Calculated properties

At the r2SCAN meta-GGA level, ZrFe₂P₂ (P3̄m1) shows a mean Bader basin volume (Zr) of 13.3 Å³, a mean Bader basin volume (Fe) of 11.7 Å³ and a mean Bader basin volume (P) of 18.6 Å³. According to r2SCAN meta-GGA, Sr₂PdIn₆ (P3̄m1) has a permittivity at 633 nm (ε1) of -14 and a permittivity at 633 nm (ε2) of 13.